DFT results

[DFT-HSE06] amorphous O66.67Zr33.33, Se(O), mean value for the sites sampled (remark: this method failed its lab check; a learned potential made the glass): charge-state transition level (+1/+2) referenced to the VBM = 2.82 eV, charge-state transition level (+1/+2) under the CBM = 2.39 eV, charge-state transition level (0/+1) referenced to the VBM = 1.97 eV, donor ionization energy (0/+1) = 3.24 eV, charge-state transition level (0/+2) referenced to the VBM = 2.40 eV, charge-state transition level (0/+2) under the CBM = 2.81 eV